Calculations on the aqueous cleavage of the Si-O bond of Si(CH3)3-OSi(OH)3 (a cluster model of a silylated oxide or low-k film) by water (helped by NH4⁺) (microsolvated by 3 additional H2O, c(etchant) = 1 mol/L, direct path without an adduct) with ωB97M-V/SMD//B3LYP-D4 (remark: this method missed its lab check) yield a gas-phase electronic energy component of the Gibbs free energy of activation at 25 °C of 29.5 kJ mol⁻¹, a continuum solvation contribution to the Gibbs energy of activation at 25 °C of 43.3 kJ mol⁻¹, a ZPE part of the Gibbs barrier (25 °C) of 0.4 kJ mol⁻¹, a thermal enthalpy part of the Gibbs energy barrier at 25 °C of -0.2 kJ mol⁻¹ and an entropic barrier −TΔS‡ at 25 °C of 54.8 kJ mol⁻¹. Calculations on the gas-phase dissociative ionization e⁻ + InEt3 → InEt2⁺ + C2H5 + 2 e⁻ with PBE0-D3(BJ)//ωB97X-D3(BJ) (remark: not checked against measurements) yield a thermochemical threshold at 0 K of 7.95 eV. With LAK on r²SCAN geometries, we obtain for an In atom (neighbours O at 2.09, 2.12, 2.20 and 2.27 Å; H at 1.82 Å; nearest metal Zn at 3.02 Å; 1.82 Å from the defect) at interstitial H (charge -1; as H on metal; nearest metals In at 1.8 Å, In at 2.0 Å, Ga at 2.7 Å, Zn at 2.7 Å and Zn at 3.0 Å) in a-InGaZnO4 (remark: such values missed their lab check, which had only other elements; a learned potential made the glass; usually not the lowest form at this charge; includes a lasting rearrangement of the glass) a ¹¹⁵In quadrupole coupling C_Q (eQV_zz/h) of 242 MHz and a ηQ of 0.41. With r2SCAN, we obtain for an In atom (bonded to 5 O; 3.61 Å from the defect) at interstitial H (charge -1; as a hydroxyl; nearest metals Zn at 2.3 Å, Zn at 2.4 Å, In at 2.5 Å, In at 2.7 Å and In at 3.3 Å) in amorphous In-Ga-Zn oxide (In:Ga:Zn = 2:1:2) (remark: such values missed their lab check, which had only other elements; a learned potential made the glass; metals trap two of the electrons, and in HSE06 such forms are almost never as stable as charge +1; includes a lasting rearrangement of the glass) a ¹¹⁵In quadrupole coupling C_Q (eQV_zz/h) of 197 MHz and a ηQ of 0.68. Calculations on the gas-phase dissociation RhI(CO)3⁻ → RhI(CO)2⁻ + CO with ωB97M-V//ωB97X-D3(BJ) (remark: not checked against measurements) yield a D(0 K) of 0.67 eV. Calculations on the Al–F complex (Al_Si–F_O) in α-quartz silicon(IV) oxide (charge -1, spin 1/2, about C1 symmetry, nucleus: F with 1 Al at 1.76 Å, part of the defect, 2.08 Å from the atom with the most spin) with r²SCAN on HSE06 geometries (remark: this charge is never the stable one; in a test radical the isotropic part was over 25% off the all-electron value) yield an a_iso(¹⁹F) of 998 MHz and an axial component b of the fluorine-19 hyperfine interaction (A∥ = a_iso + 2b) of 215 MHz. Calculations on an isolated Zr⁰–In⁰ atom pair (lowest state found, E(AB) − E(A) − E(B)) with scalar-relativistic CCSD(T) (remark: not checked against measurements) yield a pair potential V(r) at r = 0.3 Å of 11479.7 eV, a pair potential V(r) at r = 0.35 Å of 7897.3 eV, a pair potential V(r) at r = 1.1 Å of 148.9 eV, a pair potential V(r) at r = 1.2 Å of 100.3 eV, a pair potential V(r) at r = 1.3 Å of 68.45 eV and a pair potential V(r) at r = 1.4 Å of 47.00 eV. With r2SCAN, we obtain for one impact of a neutral 5 eV Cl atom on bare Cu(111) (incident along the normal, aimed at a point 0.1 Å from the highest Cu atom, on a line that passes 0.10 Å from Cu at the top and 1.36 Å from Cu 2.1 Å below the top, slab at 0 K, at the moment of the greatest force on the projectile) (remark: not checked against measurements; one trajectory, not a mean) a potential energy referenced to the undisturbed surface and a distant projectile of 2.65 eV. With r2SCAN, we obtain for the hcp Ru(0001) / bcc Mo(110) junction (the lowest in energy of 3 small samples, listed from the bottom up, matched at 15:14 surface cells, strained by up to 1.4%, each crystal's close-packed rows turned from the last one's by 11°, with about 50% of the atoms exchanged at random between the two interfacial planes) (remark: the mixing is imposed, and needn't be stable) a Ru–Mo distance of closest approach at the interface with Mo on top of Ru of 2.38 Å. With ωB97M-V/SMD//B3LYP-D4 with no outer waters, we obtain for [In(CH4N2O)(H2O)5]³⁺(aq) (octahedral, singlet, ligand bound by 1 carbonyl O; ligand, in any protonation state: urea) a Wiberg bond order from In to the ligand's carbonyl O of 0.41, a minimum indium–water Wiberg bond index of 0.30 and a max Wiberg BO for In–aqua bonds of 0.32. With HSE06 (partly with r²SCAN force constants) + T-matrix and Boltzmann transport, we obtain for Ca incorporated on the Ga sublattice (Ca_Ga) in gallium mononitride (defects of charge -1 at 1×10²⁰ cm⁻³, no scattering by free electrons or holes, mean over crystal directions) (remark: the same calculation in r2SCAN missed its lab check on dopants that give free carriers; the defect's scattering is probably a little low) a lattice thermal conductivity reduction at room temperature of 43 % and a Δ(1/κ) at room temperature of 3.1 m K/kW. With r²SCAN+rVV10, we obtain for the etch step (*O)(*Si)(*SiH)SiH + H2O2(g) → (*O)(*Si)SiH(OH) + *SiH(OH) (H2O2 breaking the Si-Si dimer bond; O inserted in one of its back bonds) on Si(100)(2×1)-H, one H atop each dimer atom (in-plane supercell area: 1.18 nm2) a length of the new Si-O bond in the product (shorter of two) of 1.62 Å and a length of the new Si-O bond in the product (longer of two) of 1.67 Å. Calculations on the reaction HfCp2Cl2 → HfC10H10Cl* + Cl* (HfCp2Cl2 = dichlorobis(cyclopentadienyl)hafnium) on a-Ta2O5 slab with 4.7 surface OH per nm² (1.27 nm² slab cell, gas phase at 10 Pa) with transition-state theory on rev-vdW-DF2//r²SCAN+rVV10 (remark: this method missed its lab check on sticking probabilities; one patch of a glass that a learned potential made; other bonds change too; the product can fall back, so it assumes a further step that takes 1 s; the slab has a lower form; with estimated vibrations) yield a lg(r_net / s⁻¹) per site, competing pathways excluded, T = 150 °C of 0.3, a lg(r_net / s⁻¹) per site, competing pathways excluded, T = 250 °C of -2.4, a lg(r_net / s⁻¹) per site, competing pathways excluded, T = 350 °C of -4.4 and a lg(r_net / s⁻¹) per site, competing pathways excluded, T = 450 °C of -5.8. With B2GP-PLYP-D3(BJ)//ωB97X-D3(BJ), we obtain for the gas-phase ion-pair formation e⁻ + InMePh → InPh⁺ + CH3⁻ + e⁻ (remark: not checked against measurements) a thermochemical threshold at 0 K of 8.30 eV. With RPBE, we obtain for off-center F on Si's site in Mo3Si [Pm-3n] (remark: not checked against measurements) a formation energy relative to the most stable F site in the extreme Mo-rich limit, where a native defect has zero formation energy of 0.00 eV, a formation energy relative to the most stable F site in the extreme Si-rich limit, where a native defect has zero formation energy of 2.82 eV and a ΔEf relative to the most stable F site (midpoint chemical potentials) of 1.09 eV. Calculations on a bilayer of α-In2Se3-type Ga2S3 (fourfold side up) on α-In2Se3-type Ga2S3 (fourfold side down) in AbBcA CaBbC stacking (site order: bottom to top, uppercase = anion) with HSE06-D3(BJ) on r²SCAN+rVV10 geometries (remark: not checked against measurements; sensitive to the layer spacing, which this method didn't relax) yield an energy relative to AbBcA BcAaB stacking of 9.44 meV per unit cell. With RPBE//r²SCAN+rVV10, we obtain for the reaction O-H* + HfCp2Cl2 → O-Hf(C5H5)2Cl* + HCl (HfCp2Cl2 = dichlorobis(cyclopentadienyl)hafnium) on TiN(111) capped by 1 ML O in the next-layer N positions, with one in three O bearing H (0.93 nm² periodic slab model) (remark: not checked against measurements) an energy change of reaction from isolated reactants to adsorbed products of 2.09 eV, a ΔE_rxn (separated reactants → separated products) of 2.02 eV and a by-product desorption energy of -0.07 eV. With LAK on r²SCAN geometries, we obtain for a Zn atom (bonded to 4 O; 3.42 Å from the defect) at interstitial H (charge -1; as a hydroxyl; nearest metals In at 2.4 Å, In at 2.5 Å, Ga at 2.9 Å, Ga at 2.9 Å and In at 3.1 Å) in amorphous mixed oxide of indium, gallium and zinc in the atomic proportions 4:2:3 (remark: such values missed their lab check; a learned potential made the glass; it may ionize in a larger cell; metals trap two of the electrons, and in HSE06 such forms are almost never as stable as charge +1; includes a lasting rearrangement of the glass; the sign means little, as η is near 1) an electric quadrupole interaction constant C_Q(⁶⁷Zn) of -26.2 MHz. With transition-state theory on rev-vdW-DF2//r²SCAN+rVV10, we obtain for the reaction Hf(NMe2)4 → Hf(NMe2)3* + NMe2* (Hf(NMe2)4 = tetrakis(dimethylamido)hafnium) at a full inhibitor layer of pyrrole (bound by pyrrole → C4H4N* + ½ H2; 4.7 per nm²), less one molecule per cell, on clean W(110) (1.48 nm² slab cell, gas phase at 10 Pa) (remark: not checked against measurements; the product can fall back, so it assumes a further step that takes 1 s; with estimated vibrations) a lg(r_net / s⁻¹) per site, competing pathways excluded, T = 150 °C of -23.7, a lg(r_net / s⁻¹) per site, competing pathways excluded, T = 250 °C of -22.9 and a lg(r_net / s⁻¹) per site, competing pathways excluded, T = 350 °C of -22.4. With HSE06 on r²SCAN+rVV10 geometries, we obtain for polar orthorhombic (Pca21) Hf0.5Zr0.5O2 with Ni on 6.25% of the cation sites and compensating vacancies on 3.12% of the O sites (stress-free, one quasi-random Hf15Zr15Ni2O62 cell, uniform polarization reversal through the tetragonal structure) (remark: not checked against measurements; the tetragonal structure is distorted) an energy barrier for polarization reversal of 42.2 meV per formula unit. Calculations on grain boundary diffusion of Ag along the Σ5 (310)[001] symmetric tilt grain boundary in fcc Au with RPBE (remark: the same calculation in r2SCAN missed its lab check; may depend on the cell's width) yield a migration energy of the Ag–vacancy pair on Au sites along [1-30] of 0.53 eV, an Ag interstitial/interstitialcy migration energy, [001] direction of 0.47 eV and an Ag interstitial/interstitialcy migration energy, [1-30] direction of 0.47 eV. Calculations on the reaction Hf(NMe2)4 → Hf(NMe2)3* + NMe2* (Hf(NMe2)4 = tetrakis(dimethylamido)hafnium) at a full inhibitor layer of acetic acid (bound by AcOH + OH* → C2H3O2* + H2O; 5.6 per nm²) on Cu2O(100) surface bearing 5.6 bridging OH groups per nm², representing the native oxide of copper (1.43 nm² slab cell, gas phase at 10 Pa) with transition-state theory on rev-vdW-DF2//r²SCAN+rVV10 (remark: not checked against measurements; a surface atom is drawn up, over an unknown barrier; from a constrained structure, not a true saddle; its electronic state is in doubt; with estimated vibrations) yield a common logarithm of the forward reaction rate coefficient (per second, from the adsorbed state) at 250 °C of -8.3. With PBE0-D3(BJ)//ωB97X-D3(BJ), we obtain for gaseous C6F6 (name: hexafluorobenzene) a vertical ionization potential of 9.97 eV and an adiabatic ionization energy (AIE) of 9.55 eV. Calculations on the reaction OH* + OctPO3H2 → C8H18O3P* + H2O (OctPO3H2 = octylphosphonic acid) on a-Al2O3 slab with 7.2 surface OH per nm² (2.22 nm² slab cell, gas phase at 10 Pa) with transition-state theory on ωB97M-V//r²SCAN+rVV10 (remark: r2SCAN+rVV10 missed its lab check on sticking probabilities; no saddle was found; one patch of a glass that a learned potential made; the path is probably at a poor site; the slab has a lower form; with estimated vibrations) yield a log10 of the reaction probability at 250 °C of 0.0. Calculations on decomposition of adsorbed SiCl3CH3 to adsorbed CH3 and adsorbed SiCl3 on the Ni(111) surface with r²SCAN+rVV10//rev-vdW-DF2 (remark: the same calculation in rev-vdW-DF2 missed its lab check; the path may rise further; only an estimate, as no saddle converged; further bonds break past the saddle) yield an activation energy from the adsorbed reactant of 0.24 eV and a TS energy vs. gas-phase reactant of -0.38 eV. With transition-state theory on r²SCAN+rVV10, we obtain for the etch step *Ni + *F → NiF(g) (the Ni is an adatom, and takes F from the terrace) on NiAl(110) bearing 1.1 F per nm² on the terrace (in-plane supercell area: 0.92 nm2) (remark: not checked against measurements; another form of the site takes a further ligand with no barrier; the products lie above the transition state) a decimal logarithm of the rate constant for surmounting the barrier (s⁻¹) at T = 25 °C of 11.3, a decimal logarithm of the rate constant for surmounting the barrier (s⁻¹) at T = 250 °C of 11.7 and a decimal logarithm of the rate constant for surmounting the barrier (s⁻¹) at T = 600 °C of 12.0. Calculations on interstitial B (B_i) in wurtzite cadmium(II) selenide (growth conditions chosen to minimise the dopant's formation energy, B chemical potential 0 eV referenced to the element) with r²SCAN+rVV10 with HSE06 band edges (remark: a lower state may be missing; not checked against measurements) yield a charge-state +3 formation energy (EF at the VB maximum) of 0.57 eV, a charge-state +1 formation energy (EF at the VB maximum) of 2.43 eV, a charge-state 0 formation energy (EF at the VB maximum) of 3.94 eV, a charge-state -1 formation energy (EF at the VB maximum) of 6.01 eV and a defect formation energy at mid-gap of 2.95 eV. With r²SCAN+rVV10//rev-vdW-DF2, we obtain for c-CH2CH2CH2CH2CH2/Ru(0001) (remark: the same calculation in rev-vdW-DF2 missed its lab check) an Ead (negative = bound) of -0.79 eV and an E_f (vs. CH4(g), H2(g)) of 3.14 eV. With HSE06, we obtain for the vacancy–H complex (V_C–H_i) in 3C-carborundum (3C polytype, charge 0, spin 1/2, about C2v symmetry, nucleus: Si with 4 C at 1.89 Å, 3.01 Å from the atom with the most spin, mean of 2 alike) (remark: the isotropic part lacks core polarization) an eigenvalue of A(²⁹Si) closest to zero of -18.9 MHz, a ²⁹Si A-tensor principal component of second-largest magnitude of -19.6 MHz and a largest-magnitude principal component of A(²⁹Si) of -25.8 MHz. With rev-vdW-DF2, we obtain for an antiparallel bilayer of MoSe2 on WSe2 midway between AbA BaB and AbA CbC stacking (stacking sequence read from the bottom up, capital letters denote anions, lattice-matched by strain) (remark: not checked against measurements; sensitive to the choice of valence shells) an energy relative to AbA BaB stacking of 26.02 meV per unit cell and a d_int (distance between the layers' facing atomic planes) of 3.317 Å. Calculations on the surface reaction CH3NC(CH3)NCH2_ads → CH3NC(CH3)NCH_ads + H_ads on CoAl(110), Al/Co termination with r²SCAN+rVV10//rev-vdW-DF2 (remark: not checked against measurements; the slab's lower magnetic state isn't used) yield a reaction energy E_rxn, non-interacting separate adsorbates of -0.44 eV. With r²SCAN+rVV10//rev-vdW-DF2, we obtain for Al(CH3)I adsorbed on Mo(111) (remark: the same calculation in rev-vdW-DF2 missed its lab check; some starts fell apart, so it may be short-lived) a formation energy w.r.t. Al(s) + CH4(g) + HI(g) + H2(g) of -3.58 eV.